Simulation summary

Task: estimate the PBEsol ΔSCF on HSE06 geometries result for an O atom (bonded to 1 Al at 1.82 Å and 2 Zr at 2.09 to 2.11 Å; 0.2 Å from the defect's centre; at the interface) at an O vacancy (charge +1; spin moment 1 μB; 0.1 Å into the amorphous Al2O3 from the interface) in a stack of amorphous ZrO2 on amorphous Al2O3 (remark: atoms' shifts narrowly missed their lab check; one small model of the interface; the mean of any spin-split line; atoms move off their sites; the defect has rebonded away from its first site).
Answer: core-level O 1s binding-energy shift (relative to the same atom without the defect) 1.23 eV

Q: What does CCSD(T)//ωB97X-D3(BJ) give for gaseous LaCl2(NEtMe) (name: dichloro(ethylmethylamido)lanthanum) (remark: not checked against measurements)?
A: The vertical ionization energy is 8.42 eV, the adiabatic ionization energy is 7.64 eV, the vertical electron affinity is 0.91 eV, the adiabatic electron affinity is 1.00 eV and the anion vertical detachment energy is 1.13 eV.

Task: estimate the PBE0-D3(BJ) on r²SCAN+rVV10 geometries result for one H2O molecule in amorphous-phase As2Se3 (closest guest–host pair H···Se at 2.28 Å, in one cell's bottleneck centred 2.18 Å from the nearest atom of the glass without the guest) (remark: not checked against measurements; a learned potential made the glass).
Answer: barrier to permeation (highest point of the easiest path through the glass, relative to the free gas) -0.08 eV and barrier to diffusion (highest point of the easiest path through the glass, relative to the lowest site) 0.50 eV

Task: estimate the HSE06 result for a defect pair of gallium at the hafnium position and tantalum at the hafnium position in ordered Hf0.5Zr0.5O2 (space group Pc) (polar orthorhombic phase, Hf and Zr in alternate (001) planes, charge +1, spin 1/2, about C1 symmetry, nucleus: O with 2 Zr at 2.04 to 2.15 Å and 1 Hf at 2.14 Å, 2.83 Å from the atom with the most spin) (remark: a lower, rearranged state exists).
Answer: principal ¹⁷O hyperfine value (smallest in size) -0.45 MHz, principal ¹⁷O hyperfine value (middle in size) -0.54 MHz, principal ¹⁷O hyperfine value (largest in size) -9.06 MHz and core-polarization part of the isotropic ¹⁷O hyperfine coupling 2.15 MHz

Q: What does r²SCAN on HSE06 geometries give for copper at the boron position in zinc-blende BN (charge +1, spin 3/2, about Td symmetry, nucleus: B with 4 N at 1.55 to 1.57 Å, 4.44 Å from the atom with the most spin, mean of 12 alike)?
A: The quadrupole coupling eQVzz/h of ¹¹B is -0.14 MHz and the net spin on the atom (in its Voronoi cell) is -0.002 electrons.

Task: estimate the r²SCAN on HSE06 geometries result for a defect pair of fluorine at the oxygen position and zirconium at the lanthanum position in hexagonal La2O3 (space group P-3m1) (charge +1, spin 1/2, on the O site with 6 La at a mean 2.73 Å, about C1 symmetry, nucleus: O with 1 Zr at 2.14 Å and 3 La at 2.31 to 2.37 Å, 2.14 Å from the atom with the most spin).
Answer: net spin on the atom (in its Voronoi cell) 0.070 electrons

Q: What does rev-vdW-DF2 give for an ordered monolayer of the amine C8H19N (R-NH2 → RNH2*, R = octyl) on bare (10-10)-oriented GaN surface (2-molecule cell, 4.06 molecules/nm²) (remark: not checked against measurements; protons moved, so the layer isn't quite the equation's product)?
A: The reaction energy per molecule (from the uncoated surface and the gas, negative if favourable) is -2.48 eV and the reaction energy per area (from the uncoated surface and the gas, negative if favourable) is -10.1 eV/nm².

Q: What does r²SCAN give for a Ga atom (bonded to 4 O; 2.51 Å from the defect) at interstitial H (charge -1; as a hydroxyl; nearest metals Ga at 2.3 Å, Ga at 2.5 Å, In at 2.6 Å, In at 3.1 Å and In at 3.2 Å) in a-In–Ga–Zn–O with cation ratio In:Ga:Zn = 3:2:1 (remark: such values missed their lab check; a learned potential made the glass; metals trap two of the electrons, and in HSE06 such forms are almost never as stable as charge +1; includes a lasting rearrangement of the glass)?
A: The quadrupole coupling C_Q of ⁷¹Ga is 18.6 MHz and the field-gradient asymmetry η is 0.84.

Task: estimate the harmonic transition-state theory on rev-vdW-DF2 result for decomposition of adsorbed CCHCHCO to adsorbed CHCHC and adsorbed CO on the Ir(100) surface (remark: this method missed its lab check on barriers).
Answer: log10 of the forward rate constant in s⁻¹ (200 °C) 5.3, log10 of the forward rate constant in s⁻¹ (300 °C) 6.8, log10 of the forward rate constant in s⁻¹ (400 °C) 7.8 and log10 of the backward rate constant in s⁻¹ (300 °C, per site at unit coverages) -0.6

Task: estimate the LAK on r²SCAN geometries result for an O atom (bonded to 2 In, 1 Ga and 1 Zn; 3.46 Å from the defect) at an O vacancy holding one H (charge +1; as H on metal; the missing O was bonded to 2 Ga and 1 Zn; nearest metals Ga at 1.9 Å, Ga at 1.9 Å, Zn at 2.3 Å, Zn at 3.6 Å and Zn at 3.7 Å) in a-In–Ga–Zn–O with cation ratio In:Ga:Zn = 1:4:1 (remark: such values missed their lab check; a learned potential made the glass).
Answer: quadrupole coupling C_Q of ¹⁷O 2.96 MHz

Q: What does BEEF-vdW on rev-vdW-DF2 geometries give for an ordered monolayer of the thiol C12H23F3S (R-SH → RS* + ½ H2, R = 12,12,12-trifluorododecyl) on adsorbate-free Pt(111) surface (remark: not checked against measurements; a small difference, which magnifies errors)?
A: The reaction energy per added molecule (on going from 3.75 to 4.28 per nm², negative if favourable) is -1.3 eV and the reaction energy per added molecule (on going from 4.28 to 5.00 per nm², negative if favourable) is 0.2 eV.

Q: What does rev-vdW-DF2//r²SCAN+rVV10 give for the reaction Al(CH3COO)3* → Al vacancy + Al(CH3COO)3(g) at a top Al atom (originally bonded to 3 O and 3 F) on fluorinated α-Al2O3(0001) with 15.3 F/nm² (1.37 nm² supercell) (remark: not checked against measurements)?
A: The desorption energy of the etch product is 2.53 eV.

Task: estimate the HSE06 result for a defect pair of lutetium at the hafnium position and tungsten at the hafnium position in monoclinic HfO2 (space group P2_1/c) (ground-state configuration in each charge state) (remark: the supercell may bias an open shell's anisotropy; not checked against measurements).
Answer: lowest principal value of the elastic dipole (positive if it expands the crystal) (charge 0) -0.3 eV, middle principal value of the elastic dipole (positive if it expands the crystal) (charge 0) 0.3 eV and highest principal value of the elastic dipole (positive if it expands the crystal) (charge 0) 0.7 eV

Task: estimate the HSE06 result for a defect pair of germanium at the silicon position and a copper interstitial in low quartz (SiO2) (charge +2, spin 1/2, about C1 symmetry, nucleus: O with 2 Si at 1.68 to 1.69 Å and 1 Cu at 1.90 Å, 1.9 Å from the atom with the most spin).
Answer: principal ¹⁷O hyperfine value (smallest in size) -19.5 MHz, principal ¹⁷O hyperfine value (middle in size) -19.5 MHz, principal ¹⁷O hyperfine value (largest in size) -49.6 MHz and core-polarization part of the isotropic ¹⁷O hyperfine coupling 6.96 MHz

Q: What does r²SCAN with a full core hole give for an O atom (neighbours Ga at 1.90 Å (which has 4 O), Ga at 1.91 Å (4 O), Ga at 1.93 Å (4 O); 2.78 Å from the defect) at an O vacancy (charge 0; the missing O was bonded to 2 Ga and 1 Zn; nearest metals Ga at 1.7 Å, Zn at 1.7 Å, Ga at 2.4 Å, Ga at 3.2 Å and Ga at 3.5 Å) in amorphous Ga-Zn-O with Ga:Zn = 2:1 (broadened by 1 eV, energy scale aligned to the experimental peak of ZnO) (remark: such values missed their lab check; a learned potential made the glass)?
A: The onset of the O K-edge absorption (where the cross-section reaches 0.25 Mb) is 532.86 eV, the centroid of the O K-edge absorption (over 528 to 548 eV) is 538.41 eV and the peak energy of the O K-edge absorption (the only peak) is 534.3 eV.

Q: What does PBEsol ΔSCF on r²SCAN+rVV10 geometries give for a C atom (bonded to 2 H, O and C; one of 3 alike) of intact adsorbed (3-aminopropyl)triethoxysilane on bare Ru(0001) (coverage 0.63 per nm²) (remark: not checked against measurements)?
A: The core-level C 1s binding-energy shift (relative to C bonded to 2 H, O and C in gaseous APTES, after adding the adsorbate-free surface's work function) is -0.22 eV.